First-principles data

When hexagonal LiCdSb [#186] is calculated with WC, the volume per atom is 23 Å^3/atom. We ran SCAN+rVV10 on tetragonal CoPb2 [#140] and found that its volume per atom is 20 Å^3/atom. When SiGe3 [Imm2] is calculated with LDA, the volume per atom is 21 Å^3/atom. We ran r2SCAN on tetragonal AgCu2I4 [#111] (under biaxial strain of -2.4% in the (001) plane) and found that its volume per atom is 32 Å^3/atom. When cubic AuAgIn [#216] is calculated with PBEsol, the volume per atom is 22 Å^3/atom. We ran WC on orthorhombic AuSb [#63] (remark: doubtful: it relaxed to a cell whose proportions differ from the given one's by over 8%) and found that its volume per atom is 24 Å^3/atom. When Ba2AuSb [P4/mmm] is calculated with PBEsol, the volume per atom is 33 Å^3/atom. When tetragonal CaOs2Al3 [#123] is calculated with HISS, the volume per atom is 16 Å^3/atom. We ran MACE-MPA-0 (machine-learned potential) on orthorhombic NiAu2Cu [#47] and found that its volume per atom is 15 Å^3/atom. We ran PET-OMat-S (machine-learned potential) on Sr2AlAsO6 [Fm-3m] and found that its volume per atom is 11 Å^3/atom. We ran SOGGA on monoclinic Sn2SiGe3 [#8] and found that its volume per atom is 26 Å^3/atom. When MnPt5 [Cmmm] is calculated with HSE06, the volume per atom is 15 Å^3/atom.